Calculated properties

At the GGA-PBEsol level, CaBi2 in P21/m (on the lattice of CaSb2) shows an average nearest-neighbor distance ⟨dNN⟩ of 3.132 Å and a d_avg (Bi site to first-shell neighbours) of 3.203 Å.

According to MACE-MPA-0 (machine-learned potential), ZrHfCa2P4 in P2/m (in the unit cell of Sr2HfZrP4) (remark: without LO-TO splitting) has an ω_max(Γ) of 292 cm-1.